DFT results

Ti3MoCu2 (#123), (101) facet, 11.8 Å thick / vdW-DF3-opt1 / work function: 4.28 eV
ZrTaMo2S8 (#25), substitutional tungsten impurity at the molybdenum site (W_Mo) (site 1 of 2), 1 out of 4 / GFN1-xTB (tight binding) (remark: doubtful: it relaxed to a cell whose proportions differ from the given one's by over 8%) / density of states within about 0.4 eV of the Fermi level: 0.585 states/eV per atom